Calculations on an isolated sheet of GeMoTe₃ with DFT-PBE (remark: not the ground state) yield an average nearest-neighbour interatomic distance of 2.632 Å, a thickness between the outermost atoms of 3.525 Å, a cell parameter a of 7.001 Å and a mean interatomic distance between molybdenum and its 6 nearest neighbouring atoms of 2.837 Å.
With DFT (r2SCAN), we obtain for the (112̄0) surface plane of ordered Cd₀.₅Zn₀.₅S₀.₅Se₀.₅ (P3m1, trigonal) (8.2 Å slab) an ionization potential of 6.16 eV.
Calculations on Mg₃SSe₂ (P3̄m1, trigonal) with PET-OMat-S+D3(BJ) (machine-learned potential) yield an average volume per atom of 19.0 Å³/atom.
With MACE-MPA-0 (machine-learned potential), we obtain for the (112̄0) surface plane of ordered Ga₀.₅Al₀.₅BN₂ (P3m1, trigonal) (4.3 Å slab) an E_surf of 0.90 J m-2.
Calculations on the (110) surface plane of zinc-blende Si₀.₅Ge₀.₅ (F4̄3m, cubic) (H-capped slab of thickness 11.7 Å) with PBE0@PBE yield a computed lowest direct bandgap of 2.197 eV.
Calculations on AlAsGa₂P₂ (P3m1, trigonal) with DFT (r2SCAN) yield a computed lowest direct bandgap of 1.806 eV.
With DFT (r2SCAN), we obtain for the (11-20) surface of PbFCl (P63/mmc) (4.3 Å film) an average nearest-neighbour interatomic distance of 2.448 Å, a distance between the top and bottom atomic planes of the slab of 2.309 Å and a shortest interatomic contact of 2.256 Å.
Calculations on a neutral W vacancy (site 2 of 2) in W3MoSi8 (P2/m) (24-atom cell, from the pure elements) with DFT (r2SCAN) yield a ΔE_f of 3.39 eV.